Calculated properties

According to r2SCAN, MoAg4 in I4/m (on the lattice of MoPd4) has an average nearest-neighbour interatomic distance of 2.733 Å and an average Ag-site bond length (12 nearest neighbors) of 2.761 Å.